Calculations on the (110) surface of half-Heusler ScNiBi in F-43m (8.7 Å film) with HSE06 hybrid DFT yield an electron affinity of 3.40 eV.
Calculations on the (010) facet of ordered Mg0.5Zn0.5O in Pmc21, #26 (thickness t = 5.6 Å) with r2SCAN meta-GGA yield an electron affinity of 2.97 eV.
With N12-SX, we obtain for the (11-20) facet of RbNbCl6 in R-3, #148 (thickness t = 9.4 Å) an electron affinity of 4.70 eV.
Calculations on the (110) facet of CuBO2 in I-42d, #122 (thickness t = 12.2 Å) with DFT-LDA yield an electron affinity of 4.03 eV.